Simulation summary

compound & symmetry & case & method & remark & result \\
\hline
hafnium molybdenum boride HfMoB$_4$ & Immm, no. 71 & - & r2SCAN meta-GGA & - & calculated density 9.48 g cm⁻³; decomposition energy (negative if stable) 72 meV per atom; cohesive energy 6.81 eV/atom; N(E$_F$) 0.24 per eV per atom \\
lithium rhodium arsenide LiRh$_6$As$_4$ & P$\bar{6}$m2, no. 187 & (11$\bar{2}$1) surface plane & r2SCAN meta-GGA & - & surface energy γ 1.42 J/m2 \\
Ca3AuN & Pm-3m & - & DFT (PBE) & - & total magnetic moment per atom 0.00 μB per atom \\
I6 Rb2 Te1 & Fm$\bar{3}$m, no. 225 & - & r²SCAN+rVV10 & - & calculated density 4.54 g cm⁻³; decomposition energy (negative if stable) 11 meV per atom; cohesive energy 2.31 eV/atom \\
MgAl2Te4 & P3m1 & - & vdW-DF3-opt2 & - & formation enthalpy -0.53 eV/atom \\
L12-ordered CoPt$_3$ & - & - & r2SCAN meta-GGA & - & formation enthalpy -0.13 eV/atom \\
H3CO–Si(O)(O)–CH2–Si–Cl dimers at +1.5% strain & - & - & Quantum ESPRESSO (PBE, equivalent core) & - & O 1s XPS peak shift 0.57 eV; Si 2p CLS (left atom) 3.33 eV \\
Pa-Sc compound Pa$_3$Sc & Pm$\bar{3}$m, no. 221 & - & DFT (PBE) & - & formation enthalpy 0.10 eV/atom \\
KLiNb2O4 & P-3m1 & - & r2SCAN meta-GGA & - & formation enthalpy -2.46 eV/atom \\
V-Rh compound VRh & Cmmm, no. 65 & - & r2SCAN meta-GGA & the magnetic order is undecided & total magnetic moment per atom 0.00 μB per atom \\
Co-Cu-Zn-Ga compound CoCuZnGa$_2$ & P3m1, no. 156 & - & r2SCAN meta-GGA & - & calculated density 7.86 g cm⁻³; cohesive energy 3.27 eV/atom; N(E$_F$) 0.45 per eV per atom \\
Ra-Ac-Pd-Pt compound RaAc$_2$Pd$_2$Pt & Cmcm, no. 63 & (010) surface plane & r²SCAN+rVV10 & - & electron work function 1.95 eV \\
Np1 O1 S1 & P4/nmm, no. 129 & - & r2SCAN meta-GGA & - & max. atomic moment 2.70 μB; μ$_{0M}$ 0.71 T; abs(P(E$_F$)) 100 %; magnetic energy difference ΔE = E$_{other}$ − E$_{FM}$ (lowest-energy other order) 4 meV per magnetic atom \\
C1 La3 N1 Sn1 & P4mm, no. 99 & - & r2SCAN meta-GGA & - & formation enthalpy -0.83 eV/atom \\
SiO2: α-quartz with 1 C, 2 O and 1 H added, and 1 Si removed, in charge state +1, structure 5ee343 & - & - & our DFT code (PBEsol) & - & energy change from the start -0.82 eV \\
rock-salt ScN & Fm-3m & - & r2SCAN meta-GGA & - & total magnetic moment per atom 0.00 μB per atom \\